Computed values

compound  space group  case  method  remark  result
gaseous SiH2(AsH3)  -  name: (arsine)dihydridosilicon  binary-encounter-Bethe (BEB) theory on G0W0 levels//ωB97X-D3(BJ)  this method missed its lab check  peak total electron-impact ionization cross section 10.8 Å²
reaction Zr(CH3O)(MeCp)(CH3)* → Zr(MeCp)(CH3)* + CH3O* on Si-terminated ZrSi2(021) (axes c < a < b)  -  -  harmonic transition-state theory on r2SCAN+rVV10//rev-vdW-DF2  the same calculation in rev-vdW-DF2 missed its lab check on barriers  log10 of the forward rate constant in s⁻¹ (200 °C) 4.9; log10 of the forward rate constant in s⁻¹ (300 °C) 6.3; log10 of the forward rate constant in s⁻¹ (400 °C) 7.3; log10 of the backward rate constant in s⁻¹ (300 °C, per site at unit coverages) 3.2
cubic Y2O3  Ia-3  V_O-Hf_Y associate, lowest-energy configuration for each charge state  HSE06  not checked against measurements  relaxation volume (charge 0) -4.6 Å³
TaSi2  P6222  Y on Ta's site, rich limits set by the pure elements or spontaneous vacancies, ignoring other compounds  PBEsol on r2SCAN geometries  not checked against measurements  solution energy (Ta-rich, Y from bulk Y) 1.36 eV; solution energy (Si-rich, Y from bulk Y) -0.39 eV
non-crystalline SiO2 bearing 4.1 surface OH groups per nm²  -  reaction O-H* + O-Zr(NEt2)3* → (O)2Zr(NEt2)2* + HNEt2 (later ligand exchange; following O-H* + Zr(NEt2)4 → O-Zr(NEt2)3* + HNEt2; the grafted Zr is bonded to one O of the surface), in-plane supercell area of 1.45 nm²  RPBE//r2SCAN+rVV10  not checked against measurements; one patch of a glass that a learned potential made  reaction energy (to the separated products, at the best site found) -1.05 eV
4H-SiC (space group P6₃mc) in which Zn replaces 2.78% of the C atoms (1.3×10²¹ cm⁻³)  -  periodic neutral impurity centers of 3m symmetry, hexagonal site with a first shell of 4 Si, pristine r2SCAN lattice vectors, non-SOC calculation  TASK on r2SCAN geometries  not checked against measurements; another form is close in energy, and other methods may prefer it  calculated mean energy of the majority-spin Zn p level in the gap (above the valence band edge) 1.65 eV; calculated bottom of the majority-spin Zn p level in the gap (above the valence band edge) 1.15 eV; calculated top of the majority-spin Zn p level in the gap (above the valence band edge) 2.34 eV; filling of the majority-spin Zn p level in the gap 71 %; share on Zn of the majority-spin Zn p level in the gap 30 %
amorphous In-Ga oxide (In:Ga = 1:5)  -  O atom (neighbours Ga at 1.85 Å (which has 4 O), Ga at 1.87 Å (3 O), Ga at 1.92 Å (4 O); 2.62 Å from the defect) at an O vacancy holding two H (charge 0; as two H on metals; the missing O was bonded to 3 Ga; nearest metals Ga at 1.9 Å, Ga at 2.0 Å, Ga at 2.1 Å, Ga at 3.7 Å and Ga at 3.9 Å)  LAK ΔSCF on r2SCAN geometries  not checked against measurements; a learned potential made the glass  core-level O 1s binding-energy shift (relative to its element's mean in the defect-free film) 0.58 eV
hexagonal La2O3  P-3m1  Hf on La's site next to Sr on La's site, charge -2, on the O site with 4 La at 2.37 to 2.45 Å  r2SCAN  such values missed their lab check  initial-state O 1s binding-energy shift from the perfect crystal (one atom 1.3 Å from the defect's centre) -0.17 eV; initial-state O 1s binding-energy shift from the perfect crystal (one atom 2.2 Å from the defect's centre) 0.02 eV; initial-state O 1s binding-energy shift from the perfect crystal (one atom 2.3 Å from the defect's centre) -0.53 eV; initial-state O 1s binding-energy shift from the perfect crystal (one atom 2.7 Å from the defect's centre) -0.03 eV; initial-state O 1s binding-energy shift from the perfect crystal (one atom 3.1 Å from the defect's centre, the lower in value of 2 sorts there) -0.33 eV; initial-state O 1s binding-energy shift from the perfect crystal (one atom 3.1 Å from the defect's centre, the higher in value of 2 sorts there) 0.06 eV
MgCp2 adsorbed on Ge(100)-(2×1), with one OH and one H on each dimer, and every OH on the same side of the row  -  coverage 0.78 per nm², intact  r2SCAN+rVV10  not checked against measurements; partly dissociated, with a bond stretched by over 18%  adsorption energy (negative if bound) -1.01 eV
Cd single atom + V_Se(top) + V_Se(bottom), nearest pair, in free-standing 1T-HfSe2 monolayer  -  -  RPBE on r2SCAN+rVV10 geometries  the same calculation in r2SCAN+rVV10 missed its lab check; the empty opening is metastable  binding energy (at its deepest site, against the free atom, positive if bound) 0.47 eV; energy relative to the free atom (at the transition state for passing through) 1.01 eV; energy relative to an adatom on the pristine sheet (at its deepest site) -0.63 eV; energy relative to an adatom on the pristine sheet (at the transition state for passing through) 0.85 eV
Al3Nb  I4/mmm  cadmium impurity atoms dissolved, chemical-potential range limited by precipitation of the pure elements or by vacancies forming spontaneously, without other compounds as competing phases  r2SCAN  this method missed its lab check  equilibrium activation energy of diffusion by Al vacancies, from its most stable site (Nb-rich) 2.88 eV; equilibrium activation energy of diffusion by Al vacancies, from its most stable site (Al-rich) 3.52 eV
hydrogen-passivated Si0.5Ge0.5(100)-2×1 surface (one H on each dimer atom)  -  In atom (in C2H6In; bonded to 2 C, and to Si of the surface) of the adsorbed product of the step Si-H* + InMe3 → Si-InMe2* + CH4, surface coverage 0.82 nm⁻²  PBEsol ΔSCF on r2SCAN+rVV10 geometries  not checked against measurements; one random arrangement of the alloy; the product may have lower forms  core-level In 3d5/2 binding-energy shift (relative to In bonded to 3 C in gaseous InMe3) -1.42 eV
amorphous InGaZnO4 with 6.9 OH per nm²  -  reaction O-H* + SnBr4 → O-SnBr3* + HBr (first ligand exchange), 1.16 nm² cell  rev-vdW-DF2//r2SCAN+rVV10  r2SCAN+rVV10 missed its lab check on barriers; a higher saddle may lie on the way; a lower path may exist; no saddle was found; one patch of a glass that a learned potential made; other bonds change too  activation barrier (from the adsorbed state) 1.17 eV; overall barrier (largest rise from any state to a later one, desorption included) 1.17 eV
bare W(110)  -  surface W atom (bonded to 10 W, and to Ti of the adsorbate; level with the adsorbate-free surface's top heavy atom; one of 2 alike) beside the adsorbed product of the step TiCl2* → TiCl* + Cl* (earlier: TiCl4 dissociates at its bond to Cl, then the fragment gives Cl to the face), coverage 0.88 per nm²  r2SCAN+rVV10  the product may have lower forms  shortest bond length W-W 2.68 Å; longest bond length W-W 3.21 Å; bond length W-Ti (to the adsorbate) 2.58 Å
amorphous In-Ga-Zn oxide (In:Ga:Zn = 1:1:2)  -  O atom (bonded to 1 Ga and 2 Zn; 2.93 Å from the defect) at an O vacancy (charge 0; the missing O was bonded to 2 Ga and 1 Zn; nearest metals Zn at 1.5 Å, Ga at 1.8 Å, Ga at 2.1 Å, Zn at 3.1 Å and Zn at 3.3 Å)  r2SCAN  such values missed their lab check; a learned potential made the glass; includes a lasting rearrangement of the glass  quadrupole coupling C_Q of ¹⁷O 4.01 MHz; field-gradient asymmetry η 0.67
Ga-Zn-O in the amorphous phase (Ga:Zn at. ratio 1:1)  -  O atom (bonded to 2 Ga and 1 Zn; 3.55 Å from the defect) at an O vacancy (charge 0; the missing O was bonded to 1 Ga and 3 Zn; nearest metals Zn at 1.5 Å, Zn at 1.6 Å, Zn at 1.9 Å, Ga at 1.9 Å and Zn at 3.7 Å)  HSE06 on r2SCAN geometries  such values missed their lab check; a learned potential made the glass; the sign means little, as η is near 1  quadrupole coupling C_Q of ¹⁷O -4.66 MHz
2H-WS2  P63/mmc  H_i-V_W associate, 2H polytype, at the measured lattice, charge 0, Cs symmetry, local vibrational mode: the 2nd highest of 3, a bend or wag of H across its bond to S  RPBE  -  harmonic wavenumber 682 cm-1
bare (0001) face of beta-Si3N4  -  surface N atom (bonded to 2 Si, and to C of the adsorbate; 0.3 Å below the adsorbate-free surface's top heavy atom) beside reacted dicobalt hexacarbonyl tert-butylacetylene (split into C12H9Co2O6 (on N and Si) and H (on N)), surface coverage 0.67 nm⁻²  HSE06 ΔSCF on r2SCAN+rVV10 geometries  its lab check passed, but had no case like this; the surface is metastable, as it has a lower form; other products may be lower  core-level N 1s binding energy (from the vacuum level of the adsorbate-free surface, calibrated to one measured line) 403.54 eV; core-level N 1s binding-energy shift (relative to the substrate's own line) 0.89 eV
monoclinic HfO2  P21/c  V_O-W_Hf associate, O site, CN = 3 (Hf), d_avg = 2.08 Å, M = 2 μB (q = 0), 3 μB (q = -1), metastable at q = 0  r2SCAN  such values missed their lab check  relaxation energy (charge 0, from the geometry of charge -1) 0.96 eV; Huang Rhys factor (charge 0, from the geometry of charge -1) 23; effective phonon energy (charge 0, along the 0/-1 configuration coordinate) 35 meV; relaxation energy (charge -1, from the geometry of charge 0) 0.91 eV; Huang Rhys factor (charge -1, from the geometry of charge 0) 21; effective phonon energy (charge -1, along the 0/-1 configuration coordinate) 35 meV
IrO2  P42/mnm  gold impurity atoms dissolved, chemical-potential range limited by precipitation of the pure elements or by vacancies forming spontaneously, without other compounds as competing phases  RPBE on r2SCAN geometries  not checked against measurements; this route is in doubt  equilibrium activation energy of diffusion as an interstitial, from its most stable site (Ir-rich) 3.86 eV; equilibrium activation energy of diffusion as an interstitial, from its most stable site (O-rich) 5.69 eV
ZnMgSe2  P-4m2  point defect La_Mg, atomically ordered alloy, growth limit most favourable to defect formation, lanthanum and magnesium chemical potentials of -3.4 and -1.3 eV, respectively, measured from the elements  r2SCAN+rVV10 with HSE06 band edges  not checked against measurements  formation energy with Fermi level at valence band top (charge +1) -0.11 eV; formation energy with Fermi level at valence band top (charge -1) 6.04 eV; formation energy with Fermi level in mid gap 1.36 eV
α-Al2O3  R-3c  La on Al's site next to Zr on Al's site, charge +2, spin 1/2, about C1 symmetry, nucleus: Al with 6 O at 1.78 to 2.03 Å, 1.97 Å from the atom with the most spin  PBEsol on HSE06 geometries  the isotropic part lacks core polarization  isotropic ²⁷Al hyperfine coupling a -11.2 MHz; axial ²⁷Al hyperfine coupling b (A∥ = a + 2b) 0.63 MHz
cleavage of COH* into CO* + H* on a D0₂₃ ZrAl3(110) slab terminated by Al  -  -  optB88-vdW//rev-vdW-DF2  not checked against measurements  reaction energy (each species adsorbed separately) -0.94 eV
CoSi2  Fm-3m  fluorite-type structure, in shear on (110) along [1-10], other stresses relaxed  RPBE  not checked against measurements; in r2SCAN an instability sets in before the peak  engineering shear strain at the peak stress 49 %
O-covered Ag(100) at a coverage of 12.0 O atoms/nm², starting from the clean surface  -  surface area of 1.33 nm² per cell  r2SCAN+rVV10  a rebuilt layer, which a real surface needn't reach; this method missed its lab check on level shifts  work function 4.64 eV; change in work function from the unmodified surface 0.36 eV
HfC  Fm-3m  vacancy-mediated migration of Ir, substitutional on the C site, paired with V_C  optB86b-vdW on r2SCAN geometries  not checked against measurements  solute-vacancy binding energy (positive if they attract) 0.38 eV
gaseous Zn(SMe)  -  name: (methanethiolato)zinc  binary-encounter-Bethe (BEB) theory on G0W0 levels//ωB97X-D3(BJ)  not checked against measurements  electron energy at the peak of the ionization cross section 66 eV
solid BiNi(thd)2(hfac)3  -  molecular crystal, SG P-1, 2 f.u./primitive cell, disordered structure treated as ordered  rev-vdW-DF2  -  density 1.794 g/cm³
a-Sn-Zn-O (Sn:Zn = 2:1) containing an H_i defect  -  -1 charge state, Zn–OH–Sn hydroxyl, d(Zn–O) = 2.01 Å, d(Sn–O) = 2.08 Å, d(H···O) = 1.64 Å to the next O  r2SCAN  a learned potential made the glass; this method's wavenumbers just missed their lab check  harmonic O-H stretch wavenumber 3352 cm-1; O-H bond length 0.981 Å; Bader charge of H 0.62 e
atomic H adsorbed on Mo(321) precovered with 2.4 acac per nm²  -  1.67 nm² cell, acac: acetylacetonate  rev-vdW-DF2  -  net Bader charge on the adsorbate -0.44 e; work function change on adsorption 0.03 eV; highest harmonic wavenumber of the adsorbate 1382 cm-1
Si(100)-(2×1) with the dangling bond of every dimer atom saturated by one H  -  surface Si atom (bonded to H and 2 Si; level with the adsorbate-free surface's top heavy atom) beside intact adsorbed OH, surface coverage 0.85 nm⁻²  r2SCAN on r2SCAN+rVV10 geometries  a bond of the surface opens  Bader charge of Si (ground state) 0.56 e; Bader charge of Si (with the core hole, counting its charge) -0.53 e; local spin moment of Si (ground state) 0.26 μB; local spin moment of Si (with the core hole) 0.16 μB
the aqueous oxidation of the Si-H bond of Si(OH)-H on an edge of a ten-atom cage cut from silicon and capped with H, as on a (100) face (a cluster model of silicon) by H2O2 with HCl  -  3 further explicit waters, etchant at 1 mol/L, its parts already together, multistep oxidation  PBE0-D3(BJ)/SMD//B3LYP-D4  this method missed its lab check; in ωB97M-V/SMD it lies below a neighboring minimum, so is no barrier from that side  Gibbs energy of the second transition state relative to the separated reactants (H transfer, 25 °C) 47.4 kJ/mol